r2SCAN predicts that Pd4Ag5 (C2/m) (+0.75% biaxial strain in the (001) plane) has a DOS within ~0.2 eV of EF of 0.311 states/eV per atom, an energy relative to the unstrained structure of 0.905 meV atom⁻¹ and an average in-plane stress (tensile positive) of 1.194 GPa.
r2SCAN-L gives Sc3Au2In (P4/mmm) a DOS within ~0.2 eV of EF of 0.755 states/eV per atom.
HSE06 predicts that CoNi2InSb (P-6m2) has a DOS within ~0.2 eV of EF of 0.446 states/eV per atom.
r2SCAN gives C40 tantalum disilicide (-1% uniaxial strain along [11-20]) a DOS within ~0.2 eV of EF of 0.334 states/eV per atom, an energy relative to the unstrained structure of 1.714 meV atom⁻¹ and a uniaxial stress (+ tensile, − compressive) of -3.771 GPa.
OFR2 gives Ti4FeAl5 (P4/mmm) a DOS within ~0.2 eV of EF of 0.830 states/eV per atom.
AM05 gives TiAu2 (I4/mmm) (-1.5% biaxial strain in the (110) plane) (remark: doubtful: the smearing may have much effect on the result) a DOS within ~0.2 eV of EF of 0.707 states/eV per atom and a largest on-site spin moment of 0.047 Bohr magnetons.
r2SCAN predicts that CrPt5 (P4/mmm) (-0.5% biaxial strain in the (001) plane) has a DOS within ~0.2 eV of EF of 1.086 states/eV per atom, a spin polarisation in the vicinity of the Fermi level of 40.30 % and a largest on-site spin moment of 2.898 Bohr magnetons.
optB88-vdW gives Au6Cu2Zn (Fmmm) a DOS within ~0.2 eV of EF of 0.310 states/eV per atom.